Pca2₁ Hf<sub>0.25</sub>Zr<sub>0.75</sub>O<sub>2</sub> with 12.5% Gd on cation sites, compensated by vacancies on 3.12% of O sites, stress-free, one quasi-random Zr21Hf7Gd4O62 cell, single domain, axis 1 the long one and 3 along the polarization as counted from fluorite / DFT-r2SCAN (remark: not checked against measurements; the polar phase is strongly distorted; a more distorted form of the stress-free polar phase is lower; linear only in small strains) / C<sub>11</sub>: 290 GPa / C<sub>22</sub>: 378 GPa / C<sub>33</sub>: 373 GPa / C<sub>23</sub>: 124 GPa / C<sub>13</sub>: 84 GPa / C<sub>12</sub>: 101 GPa
the reaction HCHO* → HCO* + H* on Al/Sc-terminated Al3Sc(111) / rev-vdW-DF2 / stretched C-H bond length in the TS geometry (bond breaking): 1.72 Å / absolute value of the transition-state imaginary frequency, frozen slab: 810 cm^-1 / q<sub>ads</sub>(TS), net Bader charge: -1.97 e / ΔE<sub>ZPE</sub>‡ for the forward reaction: -0.16 eV
low-density a-InGaZnO<sub>4</sub> (ρ = 5.53 g/cm³), Ga atom (bonded to 4 O; 3.16 Å from the defect) at an O vacancy holding one H (charge +1; as H on metal; the missing O was bonded to 2 In, 1 Ga and 1 Zn; nearest metals Ga at 1.7 Å, Zn at 2.0 Å, In at 2.6 Å, In at 2.9 Å and Ga at 3.2 Å) / DFT-r2SCAN (remark: such values missed their lab check; a learned potential made the glass) / C_Q (e²qQ/h) of ⁷¹Ga: -27.6 MHz / EFG asymmetry parameter η: 0.74
bare anatase TiO2(101), ordered monolayer of the thiol C12H26S (R-SH → RS* + H*, R = dodecyl, H* on a surface anion), 3.45 molecules per nm², 2 per cell / rev-vdW-DF2 (remark: this kind of calculation missed its lab check; protons moved, so the layer isn't quite the equation's product) / molecular layer thickness, taken as the vertical distance from the uncoated surface's top atom to the layer's top atom, H not counted: 11.1 Å